| crystal | symmetry | case | experiment | functional | remark | result |
|---|---|---|---|---|---|---|
| GaAlAsSb | P3m1 | (11$\bar{2}$0) slab, 6.2 Å thick film | - | GGA-PBEsol | - | ionisation energy 5.1 eV |
| Ti3NbAl2C2 | P3m1 | S substituting for C (next to 3 Nb and 3 Ti), 1 in 8 | - | DFT-LDA | - | electronic density of states near the Fermi level (within about 0.4 eV) 0.406 states/eV per atom |
| HfZrTi2Si4 | P-1 | In substituting for Si (next to 1 Hf, 2 Si, 4 Ti and 2 Zr), 1 in 16 | - | r²SCAN | - | a-axis lattice constant 5.173 Å; b-axis lattice constant 6.803 Å; lattice parameter c 7.470 Å; ⟨d$_{NN}$⟩ (dopant site, 9-fold coordination) 2.774 Å; volumetric strain based on volume per atom 2.060 % |
| Cu$_{2}$InGaS$_{4}$ | I$\bar{4}$ | Zn$_{\mathrm{Cu}}$ center (site 1 of 2), 1 out of 8 | - | PET-OMat-S+D3(BJ) (machine-learned potential) | - | substitutional energy -0.1 eV |
| 1T-titanium diselenide | - | - | a = 3.54, c = 6.01 Å (1T), density = 5.26 g/cm³ (hexagonal) | PBE+D3(BJ) | - | a-axis lattice constant 3.482 Å; lattice parameter c 5.862 Å; ρ 5.552 g cm⁻³; ⟨d$_{NN}$⟩ 2.540 Å; average spacing between neighboring layers 5.862 Å |
| IrNiGe$_{2}$ | Pmn2$_{1}$ | - | - | SevenNet-l3i5 (machine-learned potential) | without LO-TO splitting | maximum zone-center phonon frequency (no LO-TO splitting) 254 cm⁻¹ |
| HfTi$_{3}$CN | Amm2 | - | - | GGA-PBEsol | - | a-axis lattice constant 3.118 Å; b-axis lattice constant 6.984 Å; lattice parameter c 7.279 Å |
| ordered Ga$_{2}$Se$_{1.5}$Te$_{1.5}$ | Cm | - | - | PBE+D3(BJ) | - | average nearest-neighbor distance around Se (CN = 3) 2.625 Å |
| 6H-silicon carbide | - | P$_{\mathrm{Si}}$ center (site 2 of 3), 1 out of 24 | - | GGA-PBE | - | substitutional energy 1.8 eV |
| vanadium dioxide (VO$_{2}$) | - | (100)-oriented slab, roughly 11 Å in thickness, outermost O sites occupied by S | - | DFT-LDA | doubtful: the cells may be in different spin or electronic states, so their differences needn't come from the stated change | net magnetic moment μ 0.2 μ_B/atom |
| Ga$_{3}$PAs$_{2}$ | Imm2 | (010) slab, 17.8 Å thick film | - | GGA-PBEsol | - | calculated E$_{gap}$ 0.8 eV |
| cobalt(II) telluride (CoTe) | P6$_{3}$/mmc | (11$\bar{2}$0) slab, 7.9 Å thick film | - | GGA-PBE | - | calculated E$_{gap}$ 0.0 eV |